* tetragonal Pt$_{4}$Pd$_{6}$LiAu (I4/mmm, #139): HSE12s computed bandgap 0.00 eV
* monoclinic SnPtTe$_{4}$ (P2/m, #10): HSE03 computed bandgap 0.00 eV